DD-RSH-CAM run on AlGaSb₂ (P4̄m2), Fe_Ga, ordered phase of the alloy finished: distance from the Fe atom to its nearest neighbour, Sb (charge 0) = 2.68 Å, displacement of the Fe atom from the lattice site (charge 0) = 0.01 Å, distance from the Fe atom to its nearest neighbour, Sb (charge -1) = 2.69 Å, displacement of the Fe atom from the lattice site (charge -1) = 0.02 Å